Simulation summary

At the PBE level, trigonal FeCrTe2 (space group P3m1) shows a length of lattice vector a of 4.090 Å and a cell parameter along the c axis of 16.56 Å.
At the PBE+D3(BJ) level, trigonal ordered WS1.5Se0.5 (space group P3m1) shows a length of lattice vector a of 3.184 Å and a cell parameter along the c axis of 12.30 Å.
According to PBEsol, HfZrTi2N4 (space group Pmm2) has a length of lattice vector a of 3.037 Å, a b of 5.241 Å and a cell parameter along the c axis of 5.262 Å.
According to r²SCAN, a substitutional arsenic impurity at the selenium site (As_{Se}) in orthorhombic ordered SnS1.5Se0.5 (space group Imm2) (1 of 4 replaced) has a length of lattice vector a of 7.309 Å, a b of 7.589 Å, a cell parameter along the c axis of 10.64 Å, an average distance from the dopant site to its 3 nearest neighbors of 2.700 Å and a change in cell volume per atom of 0.112 %.
At the PBEsol level, Mn substituting for Si in β-tin Si (space group I41/amd) (1 in 32) shows a length of lattice vector a of 4.769 Å, a cell parameter along the c axis of 2.629 Å, an average distance from the dopant site to its 6 nearest neighbors of 2.454 Å and a change in cell volume per atom of -0.602 %.
According to rev-vdW-DF2, orthorhombic ordered GeS0.5Se0.5 (space group Pmc2_1) has a length of lattice vector a of 3.786 Å, a b of 4.352 Å, a cell parameter along the c axis of 10.78 Å, a calculated density of 4.793 g/cm^3, a mean NN distance of 2.487 Å and a mean interlayer distance of 5.388 Å.
At the PBEsol level, a substitutional gallium impurity at the silicon site (Ga_{Si}) (site 1 of 2) in tetragonal ordered Hf0.5Zr0.5SiO4 (space group I-4m2) (1 of 6 replaced) shows a length of lattice vector a of 6.599 Å, a cell parameter along the c axis of 6.066 Å, an average distance from the dopant site to its 4 nearest neighbors of 1.794 Å and a change in cell volume per atom of 1.864 %.
At the PBE level, Sn substituting for Ti in CoTiO3 (space group R-3) (1 in 8) shows a length of lattice vector a of 5.102 Å, a cell parameter along the c axis of 14.03 Å, an average distance from the dopant site to its 6 nearest neighbors of 2.093 Å and a change in cell volume per atom of 1.756 %.
According to r²SCAN, a substitutional zirconium impurity at the hafnium site (Zr_{Hf}) in C14 Al2Hf (1 of 12 replaced) has a length of lattice vector a of 5.226 Å, a cell parameter along the c axis of 8.659 Å, an average distance from the dopant site to its 16 nearest neighbors of 3.116 Å and a change in cell volume per atom of 0.257 %.
According to r²SCAN, orthorhombic ordered Mg0.5Zn0.5Sn2O5 (space group Amm2) has a length of lattice vector a of 10.26 Å, a b of 3.945 Å and a cell parameter along the c axis of 10.34 Å.
At the PBEsol level, a substitutional iodine impurity at the chlorine site (I_{Cl}) (site 3 of 3) in trigonal RbCs5Cl6 (space group P-3m1) (1 of 18 replaced) shows a length of lattice vector a of 4.862 Å, a cell parameter along the c axis of 23.86 Å, an average distance from the dopant site to its 6 nearest neighbors of 3.665 Å and a change in cell volume per atom of 1.842 %.
At the r²SCAN level, monoclinic ordered TaWGe1.5Si2.5 (space group Pm) shows a length of lattice vector a of 4.663 Å, a b of 4.642 Å, a cell parameter along the c axis of 8.062 Å and a conventional-cell β of 90.19 °.